Calculated properties

formula  symmetry  method  C33 [GPa]  C44 [GPa]  Poisson's ratio (Voigt–Reuss–Hill average)  vL (polycrystal) [km/s]  polycrystalline shear wave velocity [km/s]  Debye temperature from elastic constants [K]
SrLaZn2Si2  P-3m1  WC  93.91  47.20  0.201  5.173  3.164  367.9